DFT results

[r²SCAN+rVV10] ferroelectric o-phase (Pca21) Hf0.5Zr0.5O2 (001) layer between two grounded Ti-terminated TiN (111) contacts, 8 cation planes thick, ordered alloy, rock-salt TiN strained to fit the film, abrupt single-domain model, polarization counted from cubic fluorite, with Hf in place of all the outermost cations at its top interface, polarized away from the top interface, at the interface that the polarization points away from (remark: not checked against measurements; the film became distorted at an interface): d_int (last cation plane of the film to first plane of the electrode) = 2.76 Å, corrugation of the electrode plane nearest the film = 0.18 Å, net Bader charge on the half of the electrode adjacent to the interface = 6.17 e/nm², mean QTAIM charge of the outermost O atoms in the film = -1.41 e, furthest extent of the film's oxygen beyond its last cation layer towards the electrode = 1.64 Å
[r²SCAN+rVV10] tetragonal (P4mm) PbZr0.5Ti0.5O3(001) sandwiched between short-circuited Au(001) electrodes, 16 cation planes thick, ending in (Zr,Ti)O2 below and PbO above, ordered alloy, fcc Au strained to fit the film, abrupt single-domain model, polarized away from the top interface, at the interface that the polarization points away from (remark: not checked against measurements): d_int (last cation plane of the film to first plane of the electrode) = 2.66 Å, corrugation of the electrode plane nearest the film = 0.28 Å, net Bader charge on the half of the electrode adjacent to the interface = 0.86 e/nm², mean QTAIM charge of the outermost O atoms in the film = -1.14 e, furthest extent of the film's oxygen beyond its last cation layer towards the electrode = 0.46 Å
[r²SCAN+rVV10] a shorted capacitor of polar (Pca21) HfO2 (111) between Ru(0001) electrodes, 6 cation planes thick, hcp Ru strained to fit the film, abrupt single-domain model, polarization counted from cubic fluorite, with 1 O removed for each outermost cation at its top interface, polarized away from the top interface, at the interface that the polarization points away from (remark: not checked against measurements): d_int (last cation plane of the film to first plane of the electrode) = 2.36 Å, corrugation of the electrode plane nearest the film = 0.19 Å, net Bader charge on the half of the electrode adjacent to the interface = -5.36 e/nm²
[r²SCAN+rVV10] shorted capacitor of polar (Pca21) Hf0.5Zr0.5O2 (001) on Ti-ended TiN(111) and under Ir(111), 8 cation planes thick, ordered alloy, rock-salt TiN and fcc Ir strained to fit the film, abrupt single-domain model, polarization counted from cubic fluorite, polarized away from the top interface, at the interface that the polarization points away from (remark: not checked against measurements; the top electrode is strained by up to 6.9%; the film became distorted at an interface): d_int (last cation plane of the film to first plane of the electrode) = 3.06 Å, corrugation of the electrode plane nearest the film = 0.08 Å, net Bader charge on the half of the electrode adjacent to the interface = 0.69 e/nm², mean QTAIM charge of the outermost O atoms in the film = -1.15 e, furthest extent of the film's oxygen beyond its last cation layer towards the electrode = 1.10 Å